First-principles data

formula	symmetry	theory	remark	result
AmTaO2N	No. 40	DFT (r2SCAN)	-	volume 12.9 Å³/atom
Ni5(PO4)4	P-1	hybrid DFT (HSE06)	-	computed least direct gap 1.28 eV
MgZrZn4	No. 191	DFT (r2SCAN)	-	quadrupole coupling size (Zr) 10.5 MHz; highest NQR line (Zr) 3.15 MHz; field gradient Vzz (Zn) 7.58 ×10²¹ V/m²; field gradient's asymmetry (Zn) 0.00; quadrupole coupling size (Zn) 22.4 MHz; highest NQR line (Zn) 6.71 MHz
β-zinc tetraborate	-	r²SCAN shifted to the HSE06 gap	-	refractive index at 589 nm (along a) 1.72; refractive index at 589 nm (along b) 1.73; refractive index at 589 nm (along c) 1.74
Fe2CoZnN	P4/mmm	DFT (r2SCAN)	-	plasma frequency 3.67 eV; rms Fermi velocity 3.21 ×10⁵ m/s; resistivity times mean free path 13.5 ×10⁻¹⁶ Ω m²; lowest plasma frequency 3.23 eV; highest plasma frequency 3.87 eV; resistivity times mean free path along best axis 11.7 ×10⁻¹⁶ Ω m²
Pt2ZnSi2	No. 12	DFT (r2SCAN)	metallic, and in good metals electrons carry most of the heat	electronic thermal conductivity by Wiedemann Franz at 300 K 33 W/(m K); bulk over shear modulus 2.47; longitudinal sound speed 4.82 km/s; transverse sound speed 2.47 km/s; mean sound speed 2.77 km/s; Debye temperature 326 K; minimum lattice thermal conductivity 0.85 W/(m K)
RbIn2NpCl6	No. 146	r²SCAN+U	-	volume 35.5 Å³/atom
Tl2PbUSe4	No. 10	r²SCAN+rVV10	-	electrons per atom (filled shells, U 6d) 2.3; electrons per atom (filled shells, U 5f) 2.9; band centre from the valence band top (filled shells, U 5f) -0.78 eV; electrons per atom (filled shells, Se 4p) 4.5; band centre from the valence band top (filled shells, Se 4p) -2.53 eV
HfTiIr6	No. 123	DFT (r2SCAN)	-	mean Bader basin volume (Hf) 10.8 Å³; mean Bader basin volume (Ti) 8.4 Å³; mean Bader basin volume (Ir) 16.6 Å³
Hf4SnAsN2	No. 187	DFT (r2SCAN)	-	unscreened plasma energy of free electrons 4.67 eV; least unscreened plasma energy over polarisations 2.90 eV; lowest plasmon 16.96 eV; sunlight absorbed by an opaque piece 41 %; daylight through a 10 nm film 22 %; width of hyperbolic range 0.00 eV
CuScS2	No. 12	DFT (r2SCAN)	-	nearest neighbours (Cu–S) 2.29 Å; nearest neighbours (Sc–S) 2.58 Å
Li2RaSe2	I4/mmm	DFT (r2SCAN)	-	energy of formation -1.75 eV/atom
Co3Ni2Rh2	C2/m	DFT (r2SCAN)	-	resistivity times mean free path along worst axis 11.6 ×10⁻¹⁶ Ω m²; spin polarisation of current 38 %
LiAuBr2	No. 166	hybrid DFT (HSE06)	-	computed band gap 3.63 eV
A15 Nb3Os	-	DFT (r2SCAN)	-	elastic constant (C11) 434 GPa; elastic constant (C12) 138 GPa; elastic constant (C44) 68.3 GPa
ScRh5Ga4	No. 123	DFT (r2SCAN)	-	volume 14.1 Å³/atom